Calculated properties

Ca2Al3Ga5 (Amm2), +3% biaxial strain in the (010) plane, other dimensions held
functional: BLYP
density of states within about 0.2 eV of the Fermi energy: 0.237 states/eV per atom

Ca$_{2}$PdCuP$_{2}$ (P$\bar{6}$m2, No. 187)
functional: M06-SX
density of states within about 0.2 eV of the Fermi energy: 0.122 states/eV per atom

CaNi$_{2}$AlAs (I$\bar{4}$m2, No. 119)
functional: LAK
density of states within about 0.2 eV of the Fermi energy: 0.503 states/eV per atom

ordered YAs$_{0.5}$Sb$_{0.5}$ (P4/mmm, No. 123)
functional: LDA
density of states within about 0.2 eV of the Fermi energy: 0.115 states/eV per atom

V$_{6}$NiSn (Pm$\bar{3}$, No. 200)
functional: r2SCAN
density of states within about 0.2 eV of the Fermi energy: 1.650 states/eV per atom

CdLaAu2Zn2 (P-3m1), +0.75% uniaxial strain along [11-20]
functional: PBEsol
density of states within about 0.2 eV of the Fermi energy: 0.542 states/eV per atom
E(ε) − E(0): 0.423 meV/atom
axial stress under uniaxial loading (tensile positive): 0.760 GPa

RuFe$_{3}$Cd$_{4}$ (P4/mmm, No. 123)
functional: PBEsol+SOC
density of states within about 0.2 eV of the Fermi energy: 0.839 states/eV per atom
maximum site-projected spin moment: 2.599 Bohr magnetons
magnitude of the largest atomic orbital magnetic moment: 0.136 Bohr magnetons

NbVRu3Sn2 (R3m)
functional: AM05
density of states within about 0.2 eV of the Fermi energy: 0.130 states/eV per atom

CrPt$_{6}$Cu (Fm$\bar{3}$m, No. 225), P = 2 GPa
functional: LDA
density of states within about 0.2 eV of the Fermi energy: 1.098 states/eV per atom
spin polarisation near the Fermi level: 21.92 %
maximum site-projected spin moment: 2.411 Bohr magnetons

HfRh$_{4}$In$_{2}$Si (P4/mmm, No. 123), under biaxial strain of +2% in the (001) plane
functional: r2SCAN
density of states within about 0.2 eV of the Fermi energy: 0.574 states/eV per atom
mean biaxial stress (tension positive): 3.310 GPa

Sc3NiZn2 (P-3m1), at 9 GPa
functional: vdW-DF2
density of states within about 0.2 eV of the Fermi energy: 0.722 states/eV per atom

ordered PbGe$_{0.75}$Sn$_{0.25}$ (Cmm2, No. 35), under biaxial strain of +3% in the (100) plane
functional: PBEsol
density of states within about 0.2 eV of the Fermi energy: 0.337 states/eV per atom
mean biaxial stress (tension positive): 0.965 GPa

ScPt$_{2}$Hg (P4/mmm, No. 123)
functional: M11-L
density of states within about 0.2 eV of the Fermi energy: 0.595 states/eV per atom
average Fermi velocity: 4.365 10⁵ m/s

SrRhH$_{6}$ (R$\bar{3}$m, No. 166)
functional: PBEsol
density of states within about 0.2 eV of the Fermi energy: 0.689 states/eV per atom

Cu$_{3}$AlS$_{4}$ (I$\bar{4}$2m, No. 121)
functional: HSE06
remark: doubtful: the average over energy may be far from the value at the Fermi level itself, and can even change the other way
density of states within about 0.2 eV of the Fermi energy: 0.550 states/eV per atom

Hf$_{2}$NbSe$_{3}$Te$_{3}$ (P3m1, No. 156), under biaxial strain of +1% in the (0001) plane
functional: LDA
density of states within about 0.2 eV of the Fermi energy: 0.463 states/eV per atom